Simulation summary

Crystal; Space group; System; Theory; Remark; Result; experiment
In2CrF4; I4/mmm; -; HSE06; -; maximum spin magnetic moment on a single atom 2.936 Bohr magnetons; -
ordered Cd0.2Mg0.8Se; I-4m2, no. 119; -; PET-MAD-S 1.6 (machine-learned potential); -; average volume per atom 26.8 Å³ per atom; -
Al2NP; P3m1, no. 156; -; LDA; -; average volume per atom 14.7 Å³ per atom; -
Al12AuCuPt2; P3m1, no. 156; at 20 gigapascals; MACE-MPA-0 (machine-learned potential); -; average volume per atom 14.3 Å³ per atom; -
nickel (Ni); Fm-3m, no. 225; -; r²SCAN; -; net spin moment 0.73 μB per atom; saturation moment per atom = 0.61 μB (fcc, 298 K)
D022 TiAl3; I4/mmm; -; PW91; without LO-TO splitting; highest-frequency Γ mode without LO–TO splitting 340 cm-1; -
CdMg2O4Zn; Pm, no. 6; -; PBE; -; m_e* 0.22 m0; -
lutetium orthoniobate (LuNbO4); P21, no. 4; -; MACE-MPA-0 (machine-learned potential); without LO-TO splitting; highest-frequency Γ mode without LO–TO splitting 733 cm-1; -
CdHgAsI; P3m1; -; PBE+D3(BJ); -; enthalpy of formation -0.20 eV/atom; -
trigonal trimagnesium diarsenide; -; -; HSE06; -; calculated direct band gap 1.707 eV; Mg3As2 (cubic, Ia-3): band gap = 2.6 eV
Cu6SeS5; P3m1; +4.5% shear strain between [0001] and [1-100]; PET-MAD-S 1.6 (machine-learned potential); -; "energy relative to the unstrained structure 1.148 meV atom⁻¹; shear stress σ_s 0.517 GPa"; -
ordered Ge0.5Si0.5O2; I-4, no. 82; ε_biax = +2.25% in the (001) plane; HSE06@PBE; -; calculated energy gap 6.46 eV; -